Crystal & Space group & Method & Density [g/cm³] & Energy above competing phases [meV/atom] & Cohesive energy [eV/atom] & measured \\
\hline
Li$_{2}$SiF$_{6}$ & P312, #149 & r²SCAN & 2.97 & 22 & 4.82 & Li2SiF6 (hexagonal, P321): density 2.8 g/cm³ \\